Calculated properties

amorphous SiO₂ surface model (OH coverage = 4.1 nm⁻²), band of the C-H stretch of CH2 bonded to C and N (the higher in wavenumber of 2 such; one mode per cell) at the reacting site before the step O-H* + O-Hf(NEtMe)3* → (O)2Hf(NEtMe)2* + HNEtMe (earlier: Hf(NEtMe)4 binds at O-H and loses NEtMe as HNEtMe), 1.5 nm² cell by PBEsol (remark: not checked against measurements; one small patch, and a learned potential made the glass; rough, from few k-points) -> IR intensity per cell summed over both in-plane directions 0.4 km/mol
Si(001)-(2×1) surface terminated with hydrogen except at the reaction site, band of the symmetric Ge-Si stretch of Si bonded to two Cl and two Ge (mixed with the symmetric Si-Cl stretch of Cl bonded to Si; motion of the slab's own bonds; one mode per cell) at the reacting site after the step SiCl2(g) → SiCl2* (at the two atoms of one dimer (bare Ge and bare Ge)), 2.4 nm² cell by rev-vdW-DF2 (remark: not checked against measurements; the product may have lower forms; less sure, as it couples to atoms that were held) -> absolute IR intensity A per cell (E-field perpendicular to the surface) 2.3 km/mol